Calculated properties

Task: estimate the G0W0@HSE06 result for As$_{7}$TeO$_{20}$ (C2) (start: HSE06).
Answer: lowest direct QP gap from one-shot GW starting from HSE06 2.55 eV and difference between the lowest direct and fundamental band gaps (E$_{dir}$ − E$_{g}$) from G₀W₀ on top of HSE06 0.32 eV

Q: What does r2SCAN+DMFT at 600 K with a fixed double counting give for Ni$_{11}$Ir (P4/mmm) (double counting: fixed, bands: r2scan, kelvin: 600)?
A: The proportion of states on the magnetic ions at the poorer edge of the DMFT band gap, defined as 0 if the gap is absent or set by a broad band is 0.00 %.

Q: What does r2SCAN give for the (22-3) surface plane of Li$_{2}$Hf$_{2}$IrPtAlSn (Cc) (remark: may be polar)?
A: The γ$_{surf}$ is 1.79 J m⁻².

Q: What does r2SCAN+rVV10 give for Bi2O2(SO4) (C2/c)?
A: The density ρ is 7.80 g cm⁻³ and the cohesive energy is 4.36 eV/atom.

Q: What does r2SCAN give for TiF$_{2}$ (P4$_{2}$/mnm)?
A: The bulk modulus K is 99 GPa.

Task: estimate the r2SCAN result for Fe$_{5}$CoGe$_{2}$ (Pn-3m).
Answer: net spin moment 1.68 μ_B/atom

Q: What does r2SCAN+U give for Li$_{6}$Mn$_{4}$TeF$_{12}$ (I-43m)?
A: The largest site-resolved magnetic moment is 4.06 μ_B, the μ_0M_s is 0.00 T and the FM stabilisation energy against the most favourable competing order is -4 meV per magnetic atom.

Q: What does r2SCAN give for Zn3InN3 (Cmc21)?
A: The formation enthalpy is -0.04 eV/atom.